{"compound": "Lu3GaAlN5", "space_group": "I4mm", "method": "DFT-PBEsol", "lowest ω_opt(Γ) (< 0 if imaginary) [cm^-1]": -211.2}